First-principles data

crystal & symmetry & method & remark & total magnetic moment per atom [μ_B/atom] \\
\hline
Ca₅Bi₃Br & P6₃/mcm & r²SCAN & - & 0.00 \\
ZrPd₄Cd₃ & Im-3m & r²SCAN & - & 0.00 \\
KN₃ & C2/m & r2SCAN+rVV10 & - & 0.00 \\
CeCoGe₂ & Cmcm & r²SCAN & - & 0.00 \\
Ca7Fe2O9 & Cm & r2SCAN+U & the magnetic order is undecided & 0.44 \\
Fr₄MnO₄F & P2₁/m & r2SCAN+U & - & 0.00 \\
MgCuGa & Pnma & r²SCAN & - & 0.00 \\
ZnIn₃AsS₄ & P1 & r²SCAN & - & 0.00 \\
CaAuPb & Pnma & r²SCAN & - & 0.00 \\
Sr₂TeO₅ & C2/m & GGA-PBE & - & 0.00 \\
ThRuAl₂ & Cmcm & GGA-PBE & - & 0.00 \\
ZrSb & P6₃/mmc & r²SCAN & - & 0.00 \\
Zn2SiS4 & I-42m & r²SCAN & - & 0.00 \\
CsKSe & P4/nmm & GGA-PBE & - & 0.00 \\
LaCrTeO6 & P-31c & r2SCAN+rVV10 & - & 0.00 \\
KAgTe & P6₃/mmc & r2SCAN+rVV10 & - & 0.00 \\